Calculated properties

Within vdW-DF2, ClF3 on Ta-ended bare θ-TaN(0001) (coverage 1.12 per nm², reacted: split into Cl (on Ta) and 3 × F (on Ta), 3 Cl-F bonds opened) (remark: the surface is metastable, as it has a lower form) is found to have a shortest Cl_ads–Ta_surf bond distance of 2.59 angstrom.